[r2SCAN+U+rVV10] Mo2NCl7 (P-1, no. 2): mean Bader charge (Mo) = 2.12 e, mean Bader charge (N) = -0.88 e, mean Bader charge (Cl) = -0.48 e
[r2SCAN+rVV10] KCuCm2Se4 (Cmcm): mean Bader charge (K) = 0.82 e, mean Bader charge (Cu) = 0.33 e, mean Bader charge (Cm) = 1.75 e, mean Bader charge (Se) = -1.16 e
[r²SCAN] Nb2Fe3Ir (P63/mmc): mean Bader charge (Nb) = 1.02 e, mean Bader charge (Fe) = -0.10 e, mean Bader charge (Ir) = -1.73 e
[r²SCAN] ZnMn2Ge (P4/mmm, no. 123): mean Bader charge (Mn) = 0.44 e, mean Bader charge (Zn) = -0.11 e, mean Bader charge (Ge) = -0.76 e
[r²SCAN] BaRh2Zn5 (Immm): mean Bader charge (Ba) = 1.28 e, mean Bader charge (Rh) = -1.01 e, mean Bader charge (Zn) = 0.15 e
[r2SCAN+rVV10] TlInICl (R3m): mean Bader charge (Tl) = 0.65 e, mean Bader charge (In) = 0.71 e, mean Bader charge (I) = -0.60 e, mean Bader charge (Cl) = -0.75 e
[r²SCAN] Ir12Mn3Cr (P4/mmm, no. 123): mean Bader charge (Cr) = 1.15 e, mean Bader charge (Mn) = 1.02 e, mean Bader charge (Ir) = -0.35 e
[r²SCAN] SrAu2Zn9 (I41/amd): mean Bader charge (Sr) = 1.37 e, mean Bader charge (Au) = -1.07 e, mean Bader charge (Zn) = 0.09 e